Computed values

With optB88-vdW, we obtain for C<sub>14</sub>H<sub>20</sub>MnN<sub>2</sub>S<sub>10</sub> (space group P-1, triclinic) (remark: doubtful) a directionally averaged hole effective mass (harmonic mean) of 2.632 m₀.